{"compound": "β-Ge3N4", "system": "neutral native nitrogen interstitial, 28-atom cell, Ge-rich", "method": "SevenNet-0 (machine-learned potential)", "defect formation enthalpy ΔHf [eV]": 3.93}
{"compound": "Ge2N2O", "space_group": "Cmc21", "system": "neutral oxygen monovacancy, 30-atom cell, from the pure elements", "method": "MACE-MPA-0 (machine-learned potential)", "defect formation enthalpy ΔHf [eV]": 3.65}
{"compound": "Hf2ZrSnO8", "space_group": "Fmm2", "system": "neutral oxygen monovacancy (3-fold site), 24-atom cell, from the pure elements", "method": "DFT (PBEsol)", "remark": "doubtful: a label or description may not fit the structure that was computed", "defect formation enthalpy ΔHf [eV]": 3.43}
{"compound": "ordered W0.5Mo0.5Te2", "space_group": "P-6m2", "system": "neutral antisite tellurium on the tungsten sublattice, 24-atom cell, from the pure elements", "method": "PBE+D3(BJ)", "defect formation enthalpy ΔHf [eV]": 2.70}
{"compound": "zeta-Fe2N-type W2C", "system": "neutral tungsten monovacancy, 24-atom cell, W-rich", "method": "PET-OMAD-S (machine-learned potential)", "defect formation enthalpy ΔHf [eV]": 2.30}
{"compound": "Cs2ScAgCl6", "space_group": "Fm-3m", "system": "neutral Cl vacancy, 30-atom cell, from the pure elements", "method": "AM05", "remark": "doubtful: it includes the strain energy of another functional's geometry", "defect formation enthalpy ΔHf [eV]": 3.60}
{"compound": "InGaNAs", "space_group": "P3m1", "system": "neutral copper in an interstitial position, 32-atom cell, from the pure elements", "method": "PBE+D3(BJ)", "remark": "doubtful: it includes the strain energy of another functional's geometry", "defect formation enthalpy ΔHf [eV]": 1.25}
{"compound": "ordered Hf0.5Zr0.5O2", "space_group": "P-4m2", "system": "neutral hafnium monovacancy, 24-atom cell, from the pure elements", "method": "MACE-MPA-0 (machine-learned potential)", "defect formation enthalpy ΔHf [eV]": 15.88}
{"compound": "Al3PAsSb", "space_group": "P3m1", "system": "neutral antisite arsenic on the phosphorus sublattice, 24-atom cell, from the pure elements", "method": "MACE-MPA-0 (machine-learned potential)", "defect formation enthalpy ΔHf [eV]": 0.09}
{"compound": "La2Pd2Cd", "space_group": "P4/mbm", "system": "neutral native palladium interstitial, 30-atom cell, from the pure elements", "method": "revPBE", "remark": "doubtful: it includes the strain energy of another functional's geometry", "defect formation enthalpy ΔHf [eV]": 0.54}
{"compound": "ordered Ta0.5Nb0.5N", "space_group": "P-6m2", "system": "neutral tantalum monovacancy, 36-atom cell, from the pure elements", "method": "DFT (PBEsol)", "defect formation enthalpy ΔHf [eV]": 3.73}
{"compound": "KLaHf2O6", "space_group": "I-42m", "system": "neutral oxygen monovacancy (4-fold site), 40-atom cell, from the pure elements", "method": "DFT-LDA", "remark": "doubtful: it includes the strain energy of another functional's geometry", "defect formation enthalpy ΔHf [eV]": 7.14}